DFT results

GeO2 in C2/m by HSE06 => shortest interatomic distance involving Ge 1.717 Å